When monoclinic ordered Mg0.5Zn0.5CoF5 (space group C2, #5) is calculated with SevenNet-0 (machine-learned potential) (remark: without LO-TO splitting), the highest-frequency Γ mode without LO–TO splitting is 462 cm-1.
We ran PET-OMat-S (machine-learned potential) on BaH2 (space group Fm-3m) (remark: without LO-TO splitting) and found that its highest-frequency Γ mode without LO–TO splitting is 736 cm-1.
When CuAu-I Ga0.5Al0.5As (+2% (001) biaxial strain, out-of-plane dimension fixed) is calculated with DFT (PBEsol) (remark: without LO-TO splitting), the highest-frequency Γ mode without LO–TO splitting is 350 cm-1.
When orthorhombic ordered Ba0.5Ca0.5HfO3 (space group Amm2, #38) is calculated with SevenNet-0 (machine-learned potential) (remark: without LO-TO splitting), the highest-frequency Γ mode without LO–TO splitting is 769 cm-1.